Computed values

Compound	Space group	System	Functional	Remark	net spin moment [μ_B/atom]	experiment
TlVOF₄	P2₁/c, no. 14	-	PBE+U	-	0.00	-
face-centered cubic nickel	-	-	WC	-	0.61	saturation moment per atom = 0.6 μB (fcc)
lanthanum titanium trioxide (LaTiO₃)	P-3m1, no. 164	at 2.5 GPa	DFT-PBE	-	0.20	LaTiO3 (phase not stated) at ambient pressure: saturation moment per atom = 0.0014 μB (polycrystal, 4.2 K, weak ferromagnet, approximate value)
Cr2SSe	P4mm	-	DFT (LDA)	doubtful	0.13	-
CuIn₂GeO₆	P-6m2, no. 187	-	DFT (LDA)	-	0.00	-
MnNBr	P-6m2, no. 187	-	DFT (LDA)	not the ground state	1.26	-
RhCo	P3m1	P3m1 order with 12% unlike pairs	WC	-	0.88	-
BiMnS₃	C2/m, no. 12	+1.5% biaxial strain in the (010) plane	rev-vdW-DF2	-	0.00	-
YMn2O4	I41/a	-	r²SCAN+rVV10	not the ground state	1.00	-
Mn₅CoO₈	C2/m, no. 12	-	DFT-r2SCAN	-	0.14	-
Ca₂VNi₃O₈	P2/c, no. 13	-	PBE+U	-	0.36	-
GdNb2Pd8Cu	I4/mmm	-	PBE+U	-	0.00	-
CoCuAl	F-43m	+1.5% biaxial strain in the (111) plane, other dimensions held	DFT-PBE	-	0.28	-
Pr₃InO	Pm-3m, no. 221	-	HSEsol	-	1.33	-
alpha-iron	-	-	DFT-r2SCAN	-	2.64	saturation moment per atom = 2.22 μB (ground state)
Fe₃Co₂Ni	P4/mmm, no. 123	-	DFT-r2SCAN	-	2.23	-